First-principles data

PBEsol+SOC gives the (0 0 1) surface plane of PaCl4 [I41/amd] (5.6 Å slab) (remark: doubtful) a calculated band gap of 0.00 eV.